| Crystal | Symmetry | Theory | Result |
|---|---|---|---|
| BaCaZr2O6 | Pmn21, #31 | DFT-HSE06 | computed smallest direct band-gap energy E_g,dir 5.33 eV; computed fundamental gap including spin–orbit effects 5.31 eV |
| Cu2Mo4O13 | P-1 | DFT-HSE06 | computed smallest direct band-gap energy E_g,dir 1.77 eV |
| Y8O10(O2)F2 | P-1, #2 | DFT-HSE06 | computed smallest direct band-gap energy E_g,dir 5.15 eV |
| ScGaO3 | P63cm, #185 | DFT-HSE06 | computed smallest direct band-gap energy E_g,dir 5.08 eV |
| Li3CaLuSiN4 | C2/m | DFT-r2SCAN | computed smallest direct band-gap energy E_g,dir 2.21 eV |
| Li2Mo3S4 | R-3 | DFT-HSE06 | computed smallest direct band-gap energy E_g,dir 2.31 eV; computed fundamental gap including spin–orbit effects 2.20 eV |
| OsInGa2 | P42nm, #102 | r2SCAN+rVV10 | computed smallest direct band-gap energy E_g,dir 1.09 eV |
| NaBaGeTaO6 | F-43m, #216 | DFT-HSE06 | computed smallest direct band-gap energy E_g,dir 5.30 eV; mass density 7.14 g/cc; decomposition energy ΔE_d (compound minus competing phases) 101 meV per atom |